DFT results

## Sr2Ga3Al4Sn (space group P-4m2)
r²SCAN results
L*: 81
CIELAB a*: 1
CIELAB yellow-blue coordinate b*: -3
C*: 3

## BaPt3 (space group R-3m)
r²SCAN results
L*: 79
CIELAB a*: -1
CIELAB yellow-blue coordinate b*: 5
C*: 5

## Fe6Ga2C (space group P4/mmm)
r²SCAN results
L*: 76
CIELAB a*: 2
CIELAB yellow-blue coordinate b*: 3
C*: 4

## Ba2HgLi3Sb4 (space group No. 115)
r²SCAN+rVV10 results
L*: 66
CIELAB a*: 1
CIELAB yellow-blue coordinate b*: -9
C*: 10

## Se5Y2 (space group No. 63)
r²SCAN+rVV10 results
L*: 82
CIELAB a*: -8
CIELAB yellow-blue coordinate b*: 39
C*: 39

## Ti3Pd2Zn (space group P4mm)
r²SCAN results
L*: 80
CIELAB a*: -1
CIELAB yellow-blue coordinate b*: 4
C*: 4

## Cd2OSe (space group No. 36)
r²SCAN results
L*: 54
CIELAB a*: 0.00
CIELAB yellow-blue coordinate b*: -1
C*: 1

## HfTi2C (space group Cmmm)
r²SCAN results
L*: 76
CIELAB a*: 3
CIELAB yellow-blue coordinate b*: 6
C*: 7